r²SCAN gives a Sc–H defect pair ($\mathrm{Sc_{Hf}}$–$\mathrm{H_{i}}$) in o-hafnium oxide in #29 (defect charge -2, C1 point symmetry) an average distance between the defect H atom and 2 neighboring Hf atoms of 1.964 Å and a total spin magnetic moment of 0 μB.